First-principles data

amorphous In-Ga oxide (In:Ga = 1:1), O atom (bonded to 1 In and 2 Ga; to 2 In and 2 Ga without the defect; 2.55 Å from the defect) at an O vacancy holding one H (charge +1; as H on metal; the missing O was bonded to 3 In and 1 Ga; nearest metals In at 2.0 Å, In at 2.1 Å, Ga at 2.4 Å, In at 2.6 Å and In at 3.8 Å) | LAK on r2SCAN geometries (remark: such values missed their lab check; a learned potential made the glass) | C_Q (e²qQ/h) of ¹⁷O: -3.44 MHz